First-principles data

trigonal MgSSeZn in P3m1 by r²SCAN => hole effective mass (harmonic mean over directions) 0.503 mₑ
tetragonal ordered Cd0.5Zn0.5Te in P-4m2, +1.2% biaxial strain in the (110) plane by r²SCAN => hole effective mass (harmonic mean over directions) 0.212 mₑ, strain energy 1.478 meV atom⁻¹, avg. in-plane stress (+ = tension) 0.608 GPa
trigonal N2SiZn in P3m1 by GLLB-SC => hole effective mass (harmonic mean over directions) 0.701 mₑ
Pb3ZrTi2O9 in P4mm, +2.4% biaxial strain in the (100) plane, other dimensions held by GGA-PBE (remark: doubtful) => hole effective mass (harmonic mean over directions) 0.741 mₑ
orthorhombic ordered Sn0.5Ge0.5S in Pmn2_1, +3.6% shear strain between [001] and [100] by rev-vdW-DF2 => hole effective mass (harmonic mean over directions) 0.322 mₑ, strain energy 3.777 meV atom⁻¹, shear stress component 1.480 GPa
tetragonal AsBaCa2P in P4mm by GGA-PBEsol (remark: doubtful) => hole effective mass (harmonic mean over directions) 0.483 mₑ
hexagonal C2SiZr in P6_3mc by GGA-PBEsol => hole effective mass (harmonic mean over directions) 0.707 mₑ
cubic ordered Cd0.25Zn0.75O in P-43m by mBJ => hole effective mass (harmonic mean over directions) 0.898 mₑ
orthorhombic BaO3Ti in Amm2, +1.2% biaxial strain in the (001) plane by LDA => hole effective mass (harmonic mean over directions) 1.216 mₑ
In2GaAlN4 in Pm by GLLB-SC => hole effective mass (harmonic mean over directions) 0.433 mₑ
tetragonal O4PaY in I4_1/amd, +4.5% biaxial strain in the (001) plane, other dimensions held by GGA-PBEsol => hole effective mass (harmonic mean over directions) 1.112 mₑ, strain energy 72.39 meV atom⁻¹, avg. in-plane stress (+ = tension) 18.54 GPa
Ga3P2As in P3m1, -0.8% biaxial strain in the (0001) plane by LDA+SOC => hole effective mass (harmonic mean over directions) 0.158 mₑ
GeP, isolated sheet, -1.2% biaxial strain in its plane by GGA-PBEsol (remark: doubtful) => hole effective mass (harmonic mean over directions) 0.338 mₑ
GeSn2N4 in P21/m by GGA-PBEsol (remark: doubtful) => hole effective mass (harmonic mean over directions) 4.348 mₑ
hexagonal B5GaN3P3 in P-6m2, at 2 GPa by rev-vdW-DF2 => hole effective mass (harmonic mean over directions) 0.197 mₑ
Ga7BN8 in Pm by r²SCAN => hole effective mass (harmonic mean over directions) 0.534 mₑ
Ag4FCl3 in P4/mmm by GGA-PBEsol => hole effective mass (harmonic mean over directions) 0.643 mₑ, elastic tensor component C11 65.65 GPa, elastic tensor component C12 58.84 GPa, elastic tensor component C13 45.22 GPa, elastic tensor component C33 85.49 GPa
monoclinic CaCdMg2Se4 in Cm, on the lattice of Mg2CdCaS4 by r²SCAN => hole effective mass (harmonic mean over directions) 0.600 mₑ
tetragonal ordered W0.5Mo0.5O3 in I4/mmm by GGA-PBEsol (remark: doubtful: the gap is so narrow that the bands may be inverted) => hole effective mass (harmonic mean over directions) 1.800 mₑ
rhombohedral BiFe2LaO6 in R3 by TPSS => hole effective mass (harmonic mean over directions) 2.105 mₑ, highest spin moment of any atom 1.277 μB
Sb2SeTe2, sheet, -1.5% uniaxial strain along a shortest lattice vector by WC => hole effective mass (harmonic mean over directions) 0.322 mₑ
orthorhombic BiCa2O6Ta in Pmm2 by r2SCAN+rVV10 (remark: doubtful) => hole effective mass (harmonic mean over directions) 1.206 mₑ
orthorhombic ordered Sn0.25Si0.75O2 in Fmm2, at 4 GPa by GGA-PBE (remark: doubtful) => hole effective mass (harmonic mean over directions) 2.070 mₑ
tetragonal Hf3S8Sn in I-42m by GGA-PBE => hole effective mass (harmonic mean over directions) 0.597 mₑ
trigonal Se, -2.25% uniaxial strain along [11-20], other dimensions held by rev-vdW-DF2 => hole effective mass (harmonic mean over directions) 0.223 mₑ, strain energy 1.699 meV atom⁻¹, uniaxial stress (tension positive) -0.890 GPa [measured: unstrained Se (trigonal, P3121): hole mass = 1.4 m_e (density-of-states)]
TaIrO4 in P21/c, at 15 GPa by r²SCAN (remark: doubtful) => hole effective mass (harmonic mean over directions) 1.110 mₑ
Sr2HfTiO6 in Amm2 by GGA-PBE (remark: doubtful) => hole effective mass (harmonic mean over directions) 1.484 mₑ
hexagonal CFNaO3Zn in P-6m2, at 2 GPa by mBJ (remark: doubtful) => hole effective mass (harmonic mean over directions) 3.810 mₑ
orthorhombic CdClHgP in Pmm2, +2.4% biaxial strain in the (010) plane, other dimensions held by r2SCAN+rVV10 (remark: doubtful) => hole effective mass (harmonic mean over directions) 0.504 mₑ
cubic Al4MgO8Zn in F-43m by GGA-PBE (remark: doubtful) => hole effective mass (harmonic mean over directions) 1.072 mₑ
Sn4S7Se in R3m, -2% uniaxial strain along [0001] by GGA-PBE (remark: doubtful) => hole effective mass (harmonic mean over directions) 0.811 mₑ
orthorhombic La2O5Ti by r²SCAN => hole effective mass (harmonic mean over directions) 2.182 mₑ